The aluminum interstitial in HZO in P-1 (ordered phase of the alloy) was studied in r2SCAN, where its Bader charge of the Al atom (defect charge 0) equals 2.11 e and its Bader charge of the Al atom (defect charge -1) equals 2.06 e.
Within r2SCAN, an aluminum atom occupying a zinc lattice site in S3 Se1 Zn4 in P-43m (ordered phase of the alloy) is found to have a Bader charge of the Al atom (defect charge +1) of 2.34 e.
Within r2SCAN+rVV10, an aluminum atom occupying a cadmium lattice site in cadmium telluride is found to have a Bader charge of the Al atom (defect charge +1) of 2.01 e.
Within r2SCAN, an aluminum atom occupying a tin lattice site in rutile tin dioxide (remark: this charge state isn't settled) is found to have a Bader charge of the Al atom (defect charge +3) of 2.60 e.